When ordered Sn0.25Si0.75S2 (P-4) is calculated with PBEsol (remark: doubtful), the hole mass (harmonic mean over directions) is 1.233 m_e.